Simulation summary

At the DFT (PBEsol) level, a (110) film of ZnSe (≈10 Å thick, Se → O substitution at the outermost Se sites) shows an electron affinity χ of 4.88 eV.

At the DFT (PBEsol) level, the (010) surface of Ti3MoN2 [Imm2] (4.1 Å film) shows a surface energy γ of 2.05 J m-2.

At the DFT (PBE) level, a (010)-oriented surface of ZrP$_2$ [Pnma] (film 5.2 angstroms in thickness) shows an E$_{vac}$ − E$_{VBM}$ of 3.91 eV.

At the rev-vdW-DF2 level, Cr$_3$Ag$_2$Se$_4$S$_2$Te [P3] shows a calculated energy gap of 0.00 eV.

At the DFT (PBE) level, a (10$\bar{1}$1)-oriented surface of ilmenite-type NbLiO$_3$ (film 8.7 angstroms in thickness) shows an E$_{vac}$ − E$_{VBM}$ of 7.32 eV.

At the DFT (PBE) level, TaScC$_2$ [R$\bar{3}$m] shows a length of lattice vector a of 3.201 angstrom and a unit cell dimension c of 15.93 angstrom.

At the r2SCAN meta-GGA level, a (110) film of VScSi$_4$ (thickness ≈ 8 Å, indices referred to the ordered cell, La substituted for the outermost Sc) (remark: doubtful: the cells may differ in a second way, such as a distortion that only some of them made, so their differences needn't come from the stated change) shows a mean density of states in a window of roughly ±0.2 eV centred on E$_F$ of 0.407 states/eV per atom, a spin polarization near E$_F$ of -8.21 % and a maximum atom-resolved spin moment of 1.566 Bohr magnetons.

According to rev-vdW-DF2, a sheet of Fe$_2$SeTe [P4mm] (4 monolayers) has a mean nearest-neighbor separation of 2.431 angstrom, a thickness d from the bottommost to the topmost atom of 21.82 angstrom and a mean interlayer distance of 6.127 angstrom.

At the PBE+D3 level, Cl substituting for S in CuBS2 [I-42d] (1 in 16) (remark: doubtful: it includes the strain energy of another functional's geometry) shows a substitution energy of 1.73 eV.

According to HSE06@PBE, a (001) film of MgS (thickness t ≈ 10 Å) has a calculated energy gap of 4.01 eV.

According to DFT-LDA, P on the Te site (P$_{\mathrm{Te}}$) in ScAsSe$_2$Te [R3m] (1/7 substitution) has a calculated largest eigenvalue gap in the neighborhood of the Fermi level of 0.412 eV and a calculated HOMO-LUMO gap of 0.000 eV.

At the PW91 level, a (11$\bar{2}$0)-oriented surface of Al$_2$PAs [R3m] (film 5.9 angstroms in thickness) shows a calculated minimum direct band gap of 0.336 eV.